[r2SCAN+rVV10] unsupported 6-cation-layer ZrO2 (100) slab cleaved from the monoclinic P21/c phase, 4 H2O(ads) per side per cell, cell area 28 Å² (remark: not checked against measurements): relative energy ΔE taking the bulk m-phase (P21/c) and isolated H2O at 0 K as zero = -274.6 meV per cation
[ωB97M-V/C-PCM//B3LYP-D4] breaking of the silicon-silicon bond in SiH2(SiH3)-SiH3 (a molecular model of silicon) by the OH⁻ ion in water, with 3 extra explicit water molecules and 1 M etchant, via an associative route (remark: this method missed its lab check): Gibbs free energy of the reactant complex relative to the separated reactants at 25 °C = 38.8 kJ mol⁻¹, free energy of the Si–O bond-forming transition state TS1 relative to the isolated reactants at 25 °C = 40.8 kJ mol⁻¹, relative free energy ΔG of the adduct IM1 at 25 °C (separated reactants taken as zero) = 28.8 kJ mol⁻¹, Gibbs energy change from the separated reactants to transition state 2 (Si–Si bond scission) at 25 °C = 46.0 kJ mol⁻¹, Gibbs energy of the 2nd intermediate with respect to the infinitely separated reactants at 25 °C (bond ruptured, new group attached to the centre) = 30.8 kJ mol⁻¹, G_rel of the product complex (25 °C, reference: infinitely separated reactants) = -63.2 kJ mol⁻¹
[harmonic transition-state theory on r2SCAN+rVV10//rev-vdW-DF2] the reaction AlH2* → AlH* + H* on Al-terminated RuAl(100) (remark: the same calculation in rev-vdW-DF2 missed its lab check on barriers): 200 °C forward rate constant, log10(k/s⁻¹) = 1.9, 300 °C forward rate constant, log10(k/s⁻¹) = 3.8, 400 °C forward rate constant, log10(k/s⁻¹) = 5.2, log10 kb (s⁻¹ per site, unit coverages) at 300 °C = 9.5
[DFT-PBEsol] Mo3Si [Pm-3n, no. 223], atomic site-swapping disorder, degree of long-range order η = 0.89, 1 for perfect order, 0 for a random alloy: RMS atomic displacement from lattice sites = 0.04 Å, largest principal strain against the perfect crystal at equal volume (in any cell, uncertain by up to 2 points) = 0.3 %
[scalar-relativistic PBE0] isolated system of one neutral oxygen atom and one neutral sodium atom, lowest-energy electronic solution found, vs. two non-interacting atoms (remark: not checked against measurements): energy relative to the separated atoms at R = 0.7 Å = 75.71 eV, energy relative to the separated atoms at R = 0.8 Å = 46.66 eV, energy relative to the separated atoms at R = 0.9 Å = 30.57 eV, energy relative to the separated atoms at R = 1 Å = 20.98 eV, energy relative to the separated atoms at R = 1.1 Å = 14.22 eV, energy relative to the separated atoms at R = 1.2 Å = 8.439 eV
[HSE06 (relaxed in HSE06)] one added water molecule (whole or as two hydroxyls) in amorphous Ga-Zn oxide (Ga:Zn = 1:1), at a site beside a void where it rests at charge 0 as two hydroxyls, with O bonded to Ga at 1.88 Å, Ga at 1.98 Å, and O bonded to Ga at 2.00 Å, Ga at 2.14 Å, Ga at 2.20 Å (remark: a learned potential made the glass; not checked against measurements, and a related check on crystals missed; one site in one model): E(2 OH) − E(intact molecule) = -0.15 eV
[PBE0-D3(BJ)/SMD//B3LYP-D4 with no outer waters] aqueous conversion of [Mn(C2H6O7P2)(H2O)4] (octahedral, sextet, ligand bound by 2 phosphoryl O, protonated at alcohol O and phosphoryl O ×2) to [Mn(C2H6O7P2)(H2O)3] (trigonal bipyramidal, sextet, ligand bound by 2 phosphoryl O, protonated at alcohol O and phosphoryl O ×2), balanced by liquid water; ligand, in any protonation state: 1-hydroxyethane-1,1-diphosphonate (remark: not checked against measurements): standard Gibbs energy change at 25 °C = 9.7 kJ mol⁻¹
[r2SCAN+rVV10] (0001) slab in vacuum with 7 cation layers cleaved from bulk wurtzite AlN (space group P6_3mc), 2×2 supercell, 3 OH⁻ adsorbed on the positive surface and as many H⁺ on the negative surface per 33 Å² cell (remark: not checked against measurements): average Bader charge on the cations of cation plane 1, counting from the surface with positive polarization charge = 2.44 e, average Bader charge on the cations of cation plane 2, counting from the surface with positive polarization charge = 2.42 e, average Bader charge on the cations of cation plane 3, counting from the surface with positive polarization charge = 2.41 e, average Bader charge on the cations of cation plane 4, counting from the surface with positive polarization charge = 2.41 e, average Bader charge on the cations of cation plane 5, counting from the surface with positive polarization charge = 2.41 e, average Bader charge on the cations of cation plane 6, counting from the surface with positive polarization charge = 2.41 e
[DD-PBE0] oxygen vacancy in low-density amorphous InGaZnO4 (5.24 g/cm³), mean over samples, Fermi level at the conduction band minimum, against ½O2 (remark: a learned potential made the glass; not checked against measurements): minimum formation energy among the sites for charge +2 = 3.43 eV, minimum formation energy among the sites for charge 0 = 2.45 eV
[r2SCAN + Boltzmann transport with a constant mean free path] YZn12 [I4/mmm, no. 139], r2SCAN-relaxed structure (remark: this method missed its lab check; the mean Hall coefficient's sign depends on the scattering that is assumed; the bands' parts of the mean Hall coefficient nearly cancel, so unequal scattering could change even its sign): ordinary RH at 295 K (H ∥ a, low-field limit, negative if electron-like) = -0.480 ×10⁻¹⁰ m³/C, normal Hall coefficient at 295 K in a weak magnetic field parallel to c (negative for n-type conduction) = 4.48 ×10⁻¹⁰ m³/C, 295 K ordinary Hall coeff. (low field, avg. over directions, − for electrons, + for holes) = 1.17 ×10⁻¹⁰ m³/C
[ωB97M(2)//PBE0-D3(BJ)] gas-phase reaction MgCp(SiH3) → MgCp + SiH3 (remark: not checked against measurements): DH_298 (bond dissociation enthalpy) = 249.5 kJ mol⁻¹
[ωB97M-V//ωB97X-D3(BJ)] gas-phase dissociation InF3(thf)⁺ (rearranged) → InF3⁺ + THF, thf: tetrahydrofuran (remark: not checked against measurements): 0 K dissociation energy = 4.63 eV
[ωB97M-V//ωB97X-D3(BJ)] gaseous SiEtF, name: ethylfluorosilicon: energy change of the cation on relaxation from the neutral geometry = -0.30 eV, negative-ion energy change on relaxing from the neutral's geometry = -0.13 eV
[HSE06-D3(BJ)//r2SCAN+rVV10] amorphous SiO2 with 4.1 OH/nm², reaction O-[C6H15Si]* + HfCl4 → O-HfCl3* + [C6H15Si]Cl at a full inhibitor layer of butyl(dimethylamino)dimethylsilane (bound by SiMe2(nBu)(NMe2) + H* → SiC6H15* + C2H7N; 2.1 per nm²), less one molecule per cell,, A = 1.45 nm² per cell (remark: not checked against measurements; one patch of a glass that a learned potential made; the slab has a lower form): ETS − E(separated reactants) = 0.47 eV, activation barrier relative to the adsorbed state = 1.53 eV, reaction energy with the products still adsorbed, referenced to the separated reactants = -0.69 eV, ΔE, separated reactants → separated products = -0.21 eV
[transition-state theory on rev-vdW-DF2//r2SCAN+rVV10] bare TiN(100), acetylacetone (enol) adsorbed, 1.16 nm² cell (remark: not checked against measurements): Arrhenius Ea for molecular desorption at 250 °C = 1.64 eV, log10(k_des/s⁻¹) for molecular desorption at 150 °C = 0.3, log10(k_des/s⁻¹) for molecular desorption at 250 °C = 4.1, log10(k_des/s⁻¹) for molecular desorption at 350 °C = 6.6, log10(k_des/s⁻¹) for molecular desorption at 450 °C = 8.4
[CCSD(T)//ωB97X-D3(BJ)] the gas-phase dissociative ionization e⁻ + GaHBr → GaBr + H⁺ + 2 e⁻ (remark: not checked against measurements): thermodynamic threshold (T = 0 K) = 14.56 eV